First-principles data

Task: estimate the r2SCAN+rVV10 result for the band of the antisymmetric Si-O stretch of O bonded to two Si (the lower in wavenumber of 2 such; one mode per cell) at the reacting site after the step O-H* + O-SiMe2(NMe2)* → (O)2SiMe2* + HNMe2 (earlier: SiMe2(NMe2)2 binds at O-H and loses NMe2 as HNMe2) on a-SiO₂ terminated by OH at an areal density of 4.1 nm⁻² (1.5 nm² cell) (remark: one small patch, and a learned potential made the glass; the product may have lower forms).
Answer: mean length of the bonds involved in the stretch 1.647 Å, axial component of the bond's Cartesian interatomic force constant 21.9 eV/Å² and contribution of the assigned motion to the band 71 %